Simulation summary

C on O's site next to Y on Hf's site in monoclinic HfO2 (P21/c) (charge 0, spin 1/2, on the O site with 3 Hf at a mean 2.08 Å, about C1 symmetry, nucleus: Hf with 6 O at 2.07 to 2.27 Å and 1 C at 2.23 Å, 2.23 Å from the atom with the most spin) was studied in DD-PBE0 on HSE06 geometries (remark: the isotropic part lacks core polarization), where its isotropic ¹⁷⁷Hf hyperfine coupling a equals -20.4 MHz and its axial ¹⁷⁷Hf hyperfine coupling b (A∥ = a + 2b) equals 1.14 MHz.
An ordered monolayer of the carboxylic acid C13H23F3O2 (R-COOH → RCOO* + H*, R = 12,12,12-trifluorododecyl, H* on a surface anion) on bare rutile TiO2(110) was studied in rev-vdW-DF2 (remark: not checked against measurements; sensitive to the slab's thickness; a small difference, which magnifies errors; at one density or more, not every molecule is bonded to the surface; at one density or more, protons moved, so the layer isn't quite the equation's product), where its reaction energy per added molecule (on going from 3.49 to 3.92 per nm², negative if favourable) equals -1.2 eV.
indium substituting for hafnium near the interface of amorphous HfO2 on amorphous InGa3Zn2O8 (within a-HfO2, 2.2 Å beyond interface 2, first shell of 6 O) was studied in HSE06 hybrid DFT (remark: one site in one model; this method missed its lab check), where its isotropic O-17 hyperfine coupling of the atom with the most spin (charge state 0) equals -48.6 MHz.
Within r2SCAN+rVV10, a bilayer of SnSSe (Se-Sn-S from the bottom) on SnSSe (S-Sn-Se from the bottom) with its upper layer shifted 1/6 of the cell's long diagonal from AbC CaB stacking (ABC notation read from the bottom, anion planes capitalized, AbC AbC reached at 1/3) (remark: not checked against measurements) is found to have an energy relative to AbC AbC stacking of 48.17 meV per unit cell and an interlayer spacing between the facing atomic planes of 3.594 Å.
The Bi–S complex (Bi_Si–S_Si) in Si (q = 0, point group Cs, approximately C_3v) was studied in r2SCAN meta-GGA, where its mean distance from S to 3 Si neighbours (for the defect's S, 64-site cell, one k-point) equals 2.314 Å and its net spin moment equals 1 μB.
Within transition-state theory on HSE06-D3(BJ)//r2SCAN+rVV10 with a ωB97M-V cluster correction, the etch step (*Ge)(*Si)(*SiH)GeF + HF(g) → (*Ge)(*Si)GeF2 + *SiH2 (HF breaking the Ge-Si dimer bond) on H-covered Si0.5Ge0.5(100) surface (2×1, 1 H on each dimer atom) (initial Ge coordination: F 1.77, Si 2.40, Si 2.46, Ge 2.44 Å, 2.46 Å bond broken, cell area 1.22 nm²) (remark: r2SCAN+rVV10 missed its lab check on barriers; one random arrangement of the alloy) is found to have a log10 of the rate of crossing the barrier in s⁻¹ (from the gas at 1 Torr, per free site, 25 °C) of -17.3, a log10 of the rate of crossing the barrier in s⁻¹ (from the gas at 1 Torr, per free site, 250 °C) of -8.5, a log10 of the rate of crossing the barrier in s⁻¹ (from the gas at 1 Torr, per free site, 600 °C) of -3.8, a log10 of the rate constant of crossing the barrier in s⁻¹ (from the adsorbed state, 25 °C) of -15.4, a log10 of the rate constant of crossing the barrier in s⁻¹ (from the adsorbed state, 250 °C) of -3.3 and a log10 of the rate constant of crossing the barrier in s⁻¹ (from the adsorbed state, 600 °C) of 3.1.
gaseous BOCl2 (name: dichlorooxoboron) was studied in binary-encounter-Bethe (BEB) theory on G0W0 levels//ωB97X-D3(BJ) (remark: not checked against measurements), where its electron energy at the peak of the ionization cross section equals 78 eV.
Within HSE06 hybrid DFT, interstitial O near the interface of orthorhombic Hf0.5Zr0.5O2(100) on amorphous SiO2 (1.0 Å into the amorphous SiO2 from interface 2, bonded to 1 O at charge +2, bonded to 1 Hf + 1 Si at charge -2) (remark: one site in one model; the defect moves or rebonds away from this site; its depth differs with its charge; this method missed its lab check) is found to have an isotropic O-17 hyperfine coupling of the atom with the most spin (charge state -1) of -73.3 MHz.
An O atom (in C4H12NO3Si; bonded to O and C) of the adsorbed product of the step O-SiMe2(NMe2)* + O3 → O-SiMe(NMe2)(OOOMe)* (earlier: SiMe2(NMe2)2 binds at O-H and loses NMe2 as HNMe2) on α-cristobalite SiO2(101) with 4.9 single silanols per nm² (coverage 0.61 per nm²) was studied in r2SCAN on r2SCAN+rVV10 geometries (remark: the product may have lower forms; less sure, as electrons probably drifted into a level that the hole pulls down), where its Bader charge of O (with the core hole, counting its charge) equals -0.28 e and its adsorbate's gain of Bader electrons with the core hole (which overstates the charge transfer) equals 0.08.
Pt(MeCp)Me3 adsorbed on 4H-SiC(0001), with one H on each top Si atom (coverage 1.02 per nm², intact) was studied in rev-vdW-DF2//r2SCAN+rVV10 (remark: not checked against measurements), where its adsorption energy (negative if bound) equals -0.44 eV.
Nickel atoms randomly occupying molybdenum lattice sites in Mo (#229) (12.0 defects per 100 lattice sites) was studied in DFT (PBEsol), where its root-mean-square displacement of the atoms from their lattice sites equals 0.07 Å and its largest principal strain against the perfect crystal at equal volume (in any cell, uncertain by up to 2 points) equals 0.5 %.
N in fcc Rh: grain-boundary diffusion, Σ9 (114)[1-10] symmetric tilt was studied in RPBE (remark: the same calculation in r2SCAN missed its lab check), where its activation energy including any defect formation (along [1-10]) equals 0.97 eV, its activation energy including any defect formation (along [22-1]) equals 1.78 eV, its activation energy in the easiest direction minus the bulk's equals -0.17 eV and its activation energy in the easiest direction minus the bulk's, plus the segregation energy equals -1.25 eV.
Cd on B's site beside a vacancy of N in free-standing monolayer h-BN was studied in r2SCAN+rVV10 (remark: the conduction band edge is a weakly bound state; such values missed their lab check), where its transition level below conduction band (+1/0) equals 5.71 eV and its transition level below conduction band (0/-1) equals 0.95 eV.
Within rev-vdW-DF2, monolayer WSe2 on a polar monolayer of CuBiP2Se6 (2×2 on 1×1 cells, the polar layer strained to fit, the polar layer's dipole away from WSe2, which lies on its side without the Cu) (remark: not checked against measurements) is found to have an electrostatic potential step (vacuum above minus below) of -0.300 V.
the reaction AlH(CH3)2* → AlH(CH3)* + CH3* on Al/Co-terminated CoAl(110) precovered with 6.6 CH3 per nm² (0.91 nm² cell) was studied in harmonic transition-state theory on r2SCAN+rVV10//rev-vdW-DF2 (remark: the same calculation in rev-vdW-DF2 missed its lab check on clean surfaces' barriers; the layer rearranges into a higher form than its reference, and a lower one may exist; the saddle has no imaginary mode on a rigid slab; the energy of spin polarization is rev-vdW-DF2's; the slab's lower magnetic state isn't used), where its log10 of the forward rate constant in s⁻¹ (200 °C) equals 0.1, its log10 of the forward rate constant in s⁻¹ (300 °C) equals 2.2, its log10 of the forward rate constant in s⁻¹ (400 °C) equals 3.7 and its log10 of the backward rate constant in s⁻¹ (300 °C, per site at unit coverages) equals 5.2.
Within HISS, interstitial H near the interface of Hf0.5Zr0.5O2/SiO2 on Si(001) (0.7 Å into the amorphous SiO2 from interface 2, the first interface of SiO2 with Hf0.5Zr0.5O2, bonded to 1 O at charge +1, bonded to 1 Hf + 1 Zr at charge -1, Fermi level at the VBM of Si, against H2 molecules) (remark: one site in one model; not checked against measurements) is found to have a formation energy (charge +1) of -0.46 eV.
Co on Sn's site in rutile SnO2 (P42/mnm) (charge -1, spin 2, about D2h symmetry, nucleus: Co with 6 O at 2.01 to 2.04 Å, part of the defect and with the most spin) was studied in HSE06 hybrid DFT (remark: not checked against measurements), where its quadrupole coupling eQVzz/h of ⁵⁹Co equals 221 MHz and its field-gradient asymmetry η equals 0.14.
the reaction of H2O2 with YCl2(H2O)–OY(OH)2(H2O) (model compound for Y2O3) in water that cleaves the Y–O linkage but not the reagent's O–O bond (extra explicit waters: 3, etchant: 1 M, path: new group binds to the metal first) was studied in ωB97M-V/C-PCM//B3LYP-D4 (remark: this method missed its lab check; the metal has fewer neighbors than in many solids, so may react far more easily than its film; the metal may hold too few waters; ωB97M-V's barriers on metals are below measured ones; forms with a further bridge, which can be much lower, were left out), where its log10 of the Eyring rate per bond in s⁻¹ (25 °C, 1 mol/L of etchant) equals 2.5.
gaseous GaMe2(OMe) (name: methoxodimethylgallium) was studied in binary-encounter-Bethe (BEB) theory on Hartree-Fock orbitals with an ωB97M-V threshold (remark: this method missed its lab check), where its peak total electron-impact ionization cross section equals 13.2 Å².
Within r2SCAN ΔSCF on r2SCAN+rVV10 geometries, a surface Zr atom (bonded to 6 O and H; 1.1 Å below the adsorbate-free surface's top heavy atom) beside intact adsorbed SiH3(NiPr2) on clean m-ZrO2(-111) (surface coverage 0.75 nm⁻²) (remark: its lab check passed, but had no case like this; its calibration, in a metal, may not carry over; less sure for a transition metal in a compound) is found to have a core-level Zr 3d5/2 binding energy (from the vacuum level of the adsorbate-free surface, calibrated to one measured line) of 186.75 eV.
An O atom (bonded to 1 In and 3 Ga; 3.19 Å from the defect) at interstitial H (charge +1; as a hydroxyl; nearest metals Ga at 2.4 Å, In at 2.8 Å, Ga at 2.8 Å, Ga at 3.0 Å and In at 3.1 Å) in amorphous multicomponent oxide with In, Ga and Zn cations in a mole ratio of 1:4:1 was studied in HSE06 on r2SCAN geometries (remark: such values missed their lab check; a learned potential made the glass), where its quadrupole coupling C_Q of ¹⁷O equals 2.65 MHz.
Within r2SCAN meta-GGA, AlP (#216) (tensile axis ∥ [100], all other σij = 0) is found to have a distance between the Al-P neighbours that the load stretches most (at 12.5% tensile strain) of 2.423 Å, a distance between the Al-P neighbours that the load stretches most (at 15% tensile strain) of 2.439 Å, a distance between the Al-P neighbours that the load stretches most (at 17.5% tensile strain) of 2.455 Å, a distance between the Al-P neighbours that the load stretches most (at 20% tensile strain) of 2.474 Å, a distance between the Al-P neighbours that the load stretches most (at 22.5% tensile strain) of 2.493 Å and a distance between the Al-P neighbours that the load stretches most (at 25% tensile strain) of 2.514 Å.
Within rev-vdW-DF2 on r2SCAN+rVV10 geometries, one Ne atom in amorphous TiSi2O6 network (lowest-energy solute site in one amorphous cell, centred 3.03 Å from the nearest atom of the solute-free host, minimum solute–host separation r(Ne–O) = 3.03 Å) (remark: not checked against measurements; a learned potential made the glass) is found to have a solution energy (from the free gas, negative if bound) of -0.10 eV.
Within rev-vdW-DF2, the CH3NC adsorbate on the Al/Ru-terminated RuAl(110) facet (remark: this method missed its lab check) is found to have a formation energy (against CH4(g), NH3(g) and H2(g)) of 1.88 eV.